Relaxed structures from a DFT study of atomic H adsorbed on Al/Rh-terminated RhAl(110) precovered with 5.9 AlCl per nm²

They can include metastable forms and reference structures, such as a clean host or a free molecule. Learned potentials proposed many of the starting structures, and made any amorphous part.

A slab (Al38Cl6HRh32), relaxed in rev-vdW-DF2 with the first 32 atoms held:
77
Lattice="10.3569 0 0 -3.4523 9.7646 0 0 0 22.5" pbc="T T F"
Rh 0.863 1.221 6
Al 3.452 1.221 6
Rh 6.042 1.221 6
Al 8.631 1.221 6
Al 0 3.662 6
Rh 2.589 3.662 6
Al 5.178 3.662 6
Rh 7.768 3.662 6
Rh -0.863 6.103 6
Al 1.726 6.103 6
Rh 4.315 6.103 6
Al 6.905 6.103 6
Al -1.726 8.544 6
Rh 0.863 8.544 6
Al 3.452 8.544 6
Rh 6.042 8.544 6
Al 0 0 8.114
Rh 2.589 0 8.114
Al 5.178 0 8.114
Rh 7.768 0 8.114
Rh -0.863 2.441 8.114
Al 1.726 2.441 8.114
Rh 4.315 2.441 8.114
Al 6.905 2.441 8.114
Al -1.726 4.882 8.114
Rh 0.863 4.882 8.114
Al 3.452 4.882 8.114
Rh 6.042 4.882 8.114
Rh -2.589 7.324 8.114
Al 0 7.324 8.114
Rh 2.589 7.324 8.114
Al 5.179 7.324 8.114
Rh 0.858 1.241 10.211
Al 3.455 1.218 10.217
Rh 6.027 1.211 10.19
Al 8.628 1.216 10.197
Al 0.006 3.683 10.226
Rh 2.609 3.659 10.239
Al 5.184 3.658 10.225
Rh 7.767 3.682 10.233
Al 1.738 6.12 10.219
Rh 4.356 6.071 10.248
Al -1.736 8.545 10.221
Al 3.437 8.512 10.235
Rh 6.061 8.506 10.218
Rh 0.823 8.57 10.233
Rh -0.88 6.128 10.258
Al 6.9 6.104 10.262
Al 10.325 0.022 12.226
Al 6.925 2.401 12.225
Rh 7.803 0.03 12.282
Al 1.732 2.455 12.313
Al 8.623 4.894 12.328
Rh 2.556 7.254 12.296
Rh 2.54 0.033 12.409
Rh 4.364 2.377 12.396
Rh -0.865 2.466 12.418
Rh 0.862 4.869 12.38
Al 3.437 4.871 12.385
Al 0.007 7.354 12.369
Al 5.091 7.377 12.41
Al 1.821 9.695 12.393
Rh 6.009 4.855 12.54
Rh -2.58 7.336 12.535
H 1.378 6.337 13.393
Al 8.545 1.091 14.293
Al 0.038 3.711 14.295
Al 3.458 1.197 14.354
Al 5.406 3.362 14.404
Al 6.873 6.104 14.411
Al -1.981 8.808 14.408
Cl 10.062 0.077 15.766
Cl 7.071 2.165 15.761
Cl 3.805 2.886 16.034
Cl -0.411 9.309 16.058
Cl 0.061 3.889 16.4
Cl 6.857 6.069 16.54

A slab (Al38Cl6HRh32), relaxed in rev-vdW-DF2 with the first 32 atoms held:
77
Lattice="10.3569 0 0 -3.4523 9.7646 0 0 0 22.5" pbc="T T F"
Rh 0.863 1.221 6
Al 3.452 1.221 6
Rh 6.042 1.221 6
Al 8.631 1.221 6
Al 0 3.662 6
Rh 2.589 3.662 6
Al 5.178 3.662 6
Rh 7.768 3.662 6
Rh -0.863 6.103 6
Al 1.726 6.103 6
Rh 4.315 6.103 6
Al 6.905 6.103 6
Al -1.726 8.544 6
Rh 0.863 8.544 6
Al 3.452 8.544 6
Rh 6.042 8.544 6
Al 0 0 8.114
Rh 2.589 0 8.114
Al 5.178 0 8.114
Rh 7.768 0 8.114
Rh -0.863 2.441 8.114
Al 1.726 2.441 8.114
Rh 4.315 2.441 8.114
Al 6.905 2.441 8.114
Al -1.726 4.882 8.114
Rh 0.863 4.882 8.114
Al 3.452 4.882 8.114
Rh 6.042 4.882 8.114
Rh -2.589 7.324 8.114
Al 0 7.324 8.114
Rh 2.589 7.324 8.114
Al 5.179 7.324 8.114
Rh 0.865 1.233 10.211
Al 3.459 1.215 10.215
Rh 6.031 1.215 10.188
Al 8.635 1.217 10.196
Rh 2.622 3.648 10.228
Al 0.005 3.672 10.212
Al 5.18 3.665 10.231
Rh 7.763 3.682 10.233
Rh -0.888 6.127 10.245
Al 1.734 6.115 10.228
Al -1.728 8.537 10.228
Al 3.443 8.523 10.229
Rh 6.067 8.507 10.216
Rh 0.826 8.565 10.235
Rh 4.336 6.085 10.262
Al 6.897 6.103 10.264
Al 10.34 0.019 12.23
Al 6.934 2.403 12.229
Rh 7.817 0.034 12.275
Al 1.74 2.446 12.307
Rh 0.851 4.84 12.293
Al -1.725 4.888 12.328
Rh 2.592 7.293 12.326
Rh 2.564 0.015 12.404
Rh 4.37 2.377 12.399
Rh -0.861 2.455 12.415
Al 3.4 4.888 12.43
Al 0.059 7.287 12.412
Al 5.118 7.376 12.405
Al 1.823 9.709 12.367
Rh 6.008 4.853 12.54
Rh -2.569 7.329 12.536
H 1.869 7.701 13.74
Al 8.564 1.114 14.291
Al 0.084 3.775 14.267
Al 3.459 1.196 14.35
Al 5.41 3.361 14.406
Al 6.875 6.1 14.41
Al -1.963 8.8 14.404
Cl 10.069 0.074 15.757
Cl 7.079 2.164 15.761
Cl 3.815 2.878 16.036
Cl -0.399 9.306 16.055
Cl 0.084 3.858 16.38
Cl 6.858 6.079 16.538

A slab (Al38Cl6HRh32), relaxed in rev-vdW-DF2 with the first 32 atoms held:
77
Lattice="10.3569 0 0 -3.4523 9.7646 0 0 0 22.5" pbc="T T F"
Rh 0.863 1.221 6
Al 3.452 1.221 6
Rh 6.042 1.221 6
Al 8.631 1.221 6
Al 0 3.662 6
Rh 2.589 3.662 6
Al 5.178 3.662 6
Rh 7.768 3.662 6
Rh -0.863 6.103 6
Al 1.726 6.103 6
Rh 4.315 6.103 6
Al 6.905 6.103 6
Al -1.726 8.544 6
Rh 0.863 8.544 6
Al 3.452 8.544 6
Rh 6.042 8.544 6
Al 0 0 8.114
Rh 2.589 0 8.114
Al 5.178 0 8.114
Rh 7.768 0 8.114
Rh -0.863 2.441 8.114
Al 1.726 2.441 8.114
Rh 4.315 2.441 8.114
Al 6.905 2.441 8.114
Al -1.726 4.882 8.114
Rh 0.863 4.882 8.114
Al 3.452 4.882 8.114
Rh 6.042 4.882 8.114
Rh -2.589 7.324 8.114
Al 0 7.324 8.114
Rh 2.589 7.324 8.114
Al 5.179 7.324 8.114
Rh 0.836 1.223 10.236
Al 3.448 1.224 10.195
Rh 6.078 1.212 10.215
Rh 7.81 3.637 10.248
Al -0.002 3.664 10.229
Rh 2.585 3.68 10.19
Al 5.195 3.677 10.228
Rh -0.846 6.082 10.229
Al 1.734 6.104 10.218
Rh 4.3 6.12 10.246
Al 6.896 6.092 10.229
Al -1.743 8.541 10.213
Rh 0.845 8.543 10.208
Al 3.454 8.546 10.232
Rh 6.002 8.563 10.246
Al 8.623 1.227 10.26
Al 5.136 0.021 12.229
Al 1.757 2.441 12.23
Al 10.334 0.007 12.326
Rh 4.284 2.393 12.273
Rh 6.026 4.912 12.325
Al -0.021 7.321 12.309
Rh -2.575 7.362 12.294
Rh 2.564 0.003 12.416
Al 6.821 2.5 12.387
Al 3.518 4.825 12.392
Rh 0.925 4.87 12.399
Al 8.578 4.94 12.411
Al 5.211 7.293 12.436
Rh 2.539 7.362 12.413
Rh -0.871 2.497 12.528
Rh 4.291 9.758 12.534
H 6.663 4.501 13.77
Al 3.523 1.324 14.291
Al -1.819 8.435 14.268
Al 8.62 1.256 14.402
Al 0.332 3.556 14.398
Al 1.727 6.116 14.359
Al 3.112 8.699 14.412
Cl 5.007 0.268 15.765
Cl 2.035 2.382 15.751
Cl 0.256 5.211 16.037
Cl 3.142 7.052 16.064
Cl -1.884 8.417 16.383
Cl 8.662 1.275 16.531

A slab (Al38Cl6HRh32), relaxed in rev-vdW-DF2 with the first 32 atoms held:
77
Lattice="10.3569 0 0 -3.4523 9.7646 0 0 0 22.5" pbc="T T F"
Rh 0.863 1.221 6
Al 3.452 1.221 6
Rh 6.042 1.221 6
Al 8.631 1.221 6
Al 0 3.662 6
Rh 2.589 3.662 6
Al 5.178 3.662 6
Rh 7.768 3.662 6
Rh -0.863 6.103 6
Al 1.726 6.103 6
Rh 4.315 6.103 6
Al 6.905 6.103 6
Al -1.726 8.544 6
Rh 0.863 8.544 6
Al 3.452 8.544 6
Rh 6.042 8.544 6
Al 0 0 8.114
Rh 2.589 0 8.114
Al 5.178 0 8.114
Rh 7.768 0 8.114
Rh -0.863 2.441 8.114
Al 1.726 2.441 8.114
Rh 4.315 2.441 8.114
Al 6.905 2.441 8.114
Al -1.726 4.882 8.114
Rh 0.863 4.882 8.114
Al 3.452 4.882 8.114
Rh 6.042 4.882 8.114
Rh -2.589 7.324 8.114
Al 0 7.324 8.114
Rh 2.589 7.324 8.114
Al 5.179 7.324 8.114
Rh 0.858 1.222 10.173
Al 3.466 1.232 10.215
Rh 6.062 1.21 10.243
Al 8.616 1.22 10.216
Rh 7.782 3.648 10.231
Al 0.006 3.681 10.218
Rh 2.596 3.687 10.218
Al 5.186 3.656 10.239
Rh -0.869 6.115 10.247
Al 1.724 6.103 10.23
Rh 4.303 6.101 10.231
Al 6.906 6.097 10.235
Al -1.73 8.534 10.212
Rh 0.852 8.544 10.235
Al 3.443 8.541 10.24
Rh 6.028 8.533 10.243
Al 0.001 0.011 12.225
Al 1.725 2.443 12.215
Al 5.144 0.007 12.334
Al -1.715 4.864 12.337
Rh 6.077 4.921 12.337
Al 5.169 7.312 12.331
Rh 2.544 0.011 12.356
Rh -0.838 2.415 12.361
Rh 4.281 2.392 12.366
Al 6.844 2.496 12.417
Al 3.523 4.831 12.421
Rh 0.843 4.869 12.432
Al 0.013 7.326 12.37
Rh 2.586 7.337 12.398
Rh 7.753 0.038 12.488
Rh -2.558 7.343 12.489
H 2.051 5.873 13.381
Al 3.302 1.381 14.323
Al 0.157 3.536 14.343
Al 6.838 5.984 14.317
Al 3.377 8.5 14.332
Al 8.843 1.159 14.373
Al -1.866 8.746 14.375
Cl 1.915 2.762 15.727
Cl 6.785 9.609 15.754
Cl 8.864 2.878 15.973
Cl -0.249 9.362 15.962
Cl 6.884 5.999 16.438
Cl 3.346 8.435 16.448

A slab (Al38Cl6Rh32), relaxed in rev-vdW-DF2 with the first 32 atoms held:
76
Lattice="10.3569 0 0 -3.4523 9.7646 0 0 0 22.5" pbc="T T F"
Rh 0.863 1.221 6
Al 3.452 1.221 6
Rh 6.042 1.221 6
Al 8.631 1.221 6
Al 0 3.662 6
Rh 2.589 3.662 6
Al 5.178 3.662 6
Rh 7.768 3.662 6
Rh -0.863 6.103 6
Al 1.726 6.103 6
Rh 4.315 6.103 6
Al 6.905 6.103 6
Al -1.726 8.544 6
Rh 0.863 8.544 6
Al 3.452 8.544 6
Rh 6.042 8.544 6
Al 0 0 8.114
Rh 2.589 0 8.114
Al 5.178 0 8.114
Rh 7.768 0 8.114
Rh -0.863 2.441 8.114
Al 1.726 2.441 8.114
Rh 4.315 2.441 8.114
Al 6.905 2.441 8.114
Al -1.726 4.882 8.114
Rh 0.863 4.882 8.114
Al 3.452 4.882 8.114
Rh 6.042 4.882 8.114
Rh -2.589 7.324 8.114
Al 0 7.324 8.114
Rh 2.589 7.324 8.114
Al 5.179 7.324 8.114
Rh 0.86 1.216 10.17
Al 3.468 1.232 10.219
Rh 6.062 1.214 10.238
Al 8.616 1.219 10.219
Rh 7.778 3.646 10.226
Al 0.005 3.68 10.219
Rh 2.602 3.679 10.207
Al 5.176 3.662 10.25
Rh -0.876 6.12 10.238
Al 1.727 6.101 10.25
Rh 4.313 6.099 10.219
Al 6.907 6.095 10.238
Al -1.723 8.53 10.22
Rh 0.845 8.549 10.226
Al 3.444 8.543 10.239
Rh 6.034 8.534 10.239
Al 0.005 0.007 12.228
Al 1.724 2.439 12.211
Al 5.152 0.009 12.33
Al -1.71 4.86 12.33
Rh 6.067 4.919 12.338
Al 5.171 7.313 12.33
Rh 2.616 7.36 12.339
Rh 2.553 0.003 12.357
Rh -0.848 2.409 12.357
Rh 4.278 2.402 12.368
Al 6.842 2.494 12.425
Rh 0.839 4.834 12.368
Al 0.071 7.282 12.425
Rh 7.765 0.046 12.488
Al 3.454 4.885 12.506
Rh -2.546 7.336 12.489
Al 3.303 1.378 14.325
Al 0.199 3.574 14.324
Al 6.842 5.977 14.314
Al 3.354 8.446 14.314
Al 8.856 1.165 14.375
Al -1.855 8.738 14.375
Cl 1.934 2.733 15.732
Cl 6.793 9.61 15.749
Cl 8.89 2.892 15.958
Cl -0.24 9.344 15.959
Cl 6.89 6.009 16.434
Cl 3.361 8.515 16.434
